First-principles data

With r2SCAN ΔSCF, we obtain for As on Ge's site next to Ga on Ge's site in diamond-cubic Ge (Fd-3m) (at the measured lattice, charge 0, atom: As with 3 Ge at 2.48 Å and 1 Ga at 2.50 Å, part of the defect) (remark: such values missed their lab check; one k-point can split like atoms by about 0.3 eV) a core-level As 3d binding-energy shift (relative to As on Ge's site at charge +1) of -0.47 eV, an initial-state part of the As 3d shift (relative to As on Ge's site at charge +1) of -0.52 eV and a final-state (screening) part of the As 3d shift (relative to As on Ge's site at charge +1) of 0.05 eV.

Calculations on V_B-H_i in cubic AsB (F-43m) (charge -2, atom: As with 3 B at 2.07 Å, 2.0 Å from the defect) with r2SCAN ΔSCF (remark: such values missed their lab check) yield a core-level As 3d binding-energy shift (relative to the perfect crystal) of -2.15 eV, an initial-state part of the As 3d shift (relative to the perfect crystal) of -2.12 eV and a final-state (screening) part of the As 3d shift (relative to the perfect crystal) of -0.03 eV.

With r2SCAN ΔSCF on HSE06 geometries, we obtain for an As atom (bonded to 1 Al at 2.47 Å, 1 As at 2.55 Å, 1 Ga at 2.55 Å and 1 In at 2.75 Å; 2.5 Å from the defect's centre; 1.1 Å into the In0.5Ga0.5As from the interface) at an As dangling bond (backed by one Al, one Ga and one In) (charge +1; 0.9 Å into the In0.5Ga0.5As from the interface) in a stack of Al2O3 film on the As-terminated In0.5Ga0.5As(001) substrate (remark: atoms' shifts narrowly missed their lab check; one small model of the interface; the alloy is an ordered stand-in; atoms move off their sites; the defect has rebonded away from its first site) a core-level As 3d binding-energy shift (relative to the mean line inside the In0.5Ga0.5As without the defect) of 0.59 eV.

Calculations on Cu on Ga's site in CuAu-I ordered InGaAs2 (P-4m2) (In and Ga in alternate (001) planes (the real alloy is mostly random), charge -2, atom: As with 1 Cu at 2.39 Å, 1 Ga at 2.44 Å and 2 In at 2.59 Å, 2.4 Å from the defect) with r2SCAN ΔSCF (remark: such values missed their lab check; one k-point can split like atoms by about 0.3 eV) yield a core-level As 3d binding-energy shift (relative to the perfect crystal) of -0.81 eV, an initial-state part of the As 3d shift (relative to the perfect crystal) of -0.80 eV and a final-state (screening) part of the As 3d shift (relative to the perfect crystal) of -0.01 eV.

With HSE06 ΔSCF on r2SCAN geometries, we obtain for As_Si-S_O in α-quartz O2Si (charge +1, atom: As with 3 O at 1.69 to 1.70 Å and 1 S at 2.10 Å, part of the defect) (remark: such values missed their lab check) a core-level As 3d binding-energy shift (relative to As on Si's site at charge +1) of -0.71 eV.

With HSE06 ΔSCF on r2SCAN geometries, we obtain for V_As in zinc blende AsGa (charge +3, atom: As with 4 Ga at 2.39 to 2.50 Å, 4.1 Å from the defect) (remark: such values missed their lab check; one k-point can split like atoms by about 0.3 eV) a core-level As 3d binding-energy shift (relative to the perfect crystal) of 0.79 eV.